Calculated properties

| compound | symmetry | functional | average volume per atom [A^3/atom] |
|---|---|---|---|
| Sr3Al2P4 | C2/c | DFT-r2SCAN | 25 |
| Zr2TiN3 | Immm | DFT-r2SCAN | 11 |